DFT results

| Compound | Space group | System | Method | Remark | Result |
|---|---|---|---|---|---|
| Cl4In2RbTl | No. 10 | - | HSE06 | - | calculated band gap 3.03 eV |
| Co3Ti(0001) | No. 194 | slab thickness = 6.2 Å | PBEsol+DMFT | - | largest lasting moment of a d shell in the paramagnet 0.523 μB; largest instantaneous moment of a d shell 1.627 μB; mass enhancement of the quasiparticles 1.792 |
| B6CaCr2 | No. 71 | Ca_Cr⁰, 27-atom supercell, referenced to the pure elements | BEEF-vdW | doubtful: it includes the strain energy of another functional's geometry | formation energy 5.61 eV |
| In4AlGaAs2Sb4 | C222 | - | LDA | - | density of states within about 0.4 eV of the Fermi level 0.417 states/eV per atom |
| BeHgS2(11-20) | No. 160 | slab thickness = 9.3 Å | HSE12 | - | calculated band gap 2.77 eV |
| AuIn2Ni2 | No. 156 | - | r²SCAN | - | lattice constant a 4.310 Å; lattice constant c 10.53 Å |
| Ga2MgTe4 | No. 166 | - | r²SCAN+D3(BJ) | - | calculated widest gap near the Fermi level 0.301 eV; calculated gap between filled and empty levels 0.301 eV |
| Nb4VIr5 | P4/mmm | (110) surface, 8.0 Å film | rev-vdW-DF2 | - | calculated band gap 0.00 eV |
| IrO2 | No. 205 | Cd_Ir, site fraction 1/16 | PBEsol | - | substitution energy 0.31 eV |
| CuNiZr4 | No. 97 | - | PBEsol+DMFT | - | largest lasting moment of a d shell in the paramagnet 0.045 μB; largest instantaneous moment of a d shell 1.034 μB; mass enhancement of the quasiparticles 1.026 |
| chalcopyrite AgInS2 | I-42d | As substituting for In, 1 in 10 | PET-OMat-S (machine-learned potential) | - | substitution energy 2.02 eV |
| NbW7 | No. 123 | Hf_Nb, site fraction 1/4 | PBEsol | - | density of states within about 0.4 eV of the Fermi level 0.410 states/eV per atom |
| AlB3Ga3N7 | No. 160 | O_N (site 7 of 7), 14.3% O-doped | HSE06 | doubtful | calculated widest gap near the Fermi level 0.655 eV |
| Ni4ZnO5 | Immm | (001) surface, 7.3 Å film | PET-OMat-S (machine-learned potential) | not the ground state | surface energy 1.98 J/m² |
| AgCuSn | I4/mmm | (100) surface, 4.1 Å film | BEEF-vdW | - | work function 4.41 eV |
| Ag2SnTe3 | No. 36 | - | HSE06 | - | calculated smallest direct gap 0.666 eV |